DFT results

B2 MnZn (Pm-3m), +0.8% biaxial strain in the (001) plane by RPBE -> net moment 0.0 μB per atom
LiCrSnO₄ (Imma) by PBE+U -> net moment 0.0 μB per atom
TiFePb (P-62m), at 2 GPa by DFT (LDA) -> net moment 0.5 μB per atom
Sr₂TiRuO₆ (P4/mbm), (001) biaxial strain, ε∥ = +2%, ε⊥ = 0 by DFT (PBE) -> net moment 0.2 μB per atom
IrCo₂Al (P4/mmm) by BLYP -> net moment 0.6 μB per atom
HfVO₄ (I-4m2), I-4m2 symmetry prior to optimization by r2SCAN+rVV10 -> net moment 0.2 μB per atom
AgCo2Ni (Pmm2) by vdW-DF-C09 -> net moment 1.0 μB per atom
TiTaO₄ (Cmmm) by DFT (PBE) -> net moment 0.1 μB per atom
MnFe4Co3 (Pm), -1.5% uniaxial strain along [001] by DFT (LDA) -> net moment 2.0 μB per atom
RhCu (Pm-3m) by DFT (r2SCAN) -> net moment 0.6 μB per atom
CrFePtNi (Pmm2) by DFT (LDA) -> net moment 0.0 μB per atom
BaMnZn2 (P4/mmm), spins alternating (110) planes by DFT (PBE) -> net moment 0.0 μB per atom
MnCoPt₃Ni₃ (P-4m2), -2.25% (001) biaxial strain by DFT (LDA) -> net moment 0.0 μB per atom
RuCo₂Ni (Pmm2) by revPBE -> net moment 1.0 μB per atom
Sr₂RuFeO₆ (P4/mmm) by DFT (PBEsol) -> net moment 0.4 μB per atom
FeGa₂Te₄ (P-42m), +2% (001) biaxial strain by PW91 -> net moment 0.0 μB per atom